Simulation summary

hybrid DFT (HSE06) predicts that Ga₄NP₂Sb (space group Fmm2) (remark: doubtful: the cell may not be fully relaxed) has an atomic volume of 19.3 Å³ per atom.
DFT (r2SCAN) predicts that O₃SnZn (space group R-3c) has an atomic volume of 11.5 Å³ per atom.